Simulation summary

When pyrophanite (MnTiO3) is calculated with DFT (HSE06), the HSE06 starting-point band gap for G0W0 is 3.58 eV.
When Ruddlesden–Popper Sr3V2O7 is calculated with DFT (HSE06), the HSE06 starting-point band gap for G0W0 is 1.99 eV.
We ran DFT (HSE06) on Bi4MnFe3O12 (P1) and found that its HSE06 starting-point band gap for G0W0 is 2.64 eV.
We ran DFT (HSE06) on monoclinic NiSiO3 (C2/c, No. 15) and found that its HSE06 starting-point band gap for G0W0 is 4.88 eV.
We ran DFT (HSE06) on tetragonal PbVO3 and found that its HSE06 starting-point band gap for G0W0 is 3.23 eV.
When spinel ZnFe2O4 is calculated with DFT (HSE06), the HSE06 starting-point band gap for G0W0 is 2.82 eV.
When LiMnVO4 (Cmcm) is calculated with DFT (HSE06), the HSE06 starting-point band gap for G0W0 is 3.55 eV.
When rhombohedral Ba3Mn2O8 (R-3m, No. 166) is calculated with DFT (HSE06), the HSE06 starting-point band gap for G0W0 is 3.51 eV.
We ran DFT (HSE06) on tetragonal Ti4O5 (I4/m, No. 87) and found that its HSE06 starting-point band gap for G0W0 is 1.07 eV.
When monoclinic FeTaTe3 (P2_1/m, No. 11) (start: HSE06) is calculated with DFT (HSE06), the HSE06 starting-point band gap for G0W0 is 0.47 eV.